Computed values

At the PBE level, Hf$_3$Zr$_2$C$_2$N$_3$ (space group Cm, No. 8) (-1.5% biaxial strain in the (100) plane) shows a distance from zirconium to the furthest atom in its first coordination sphere of 2.342 Å and a strain component in the direction normal to (100) of 0.879 %.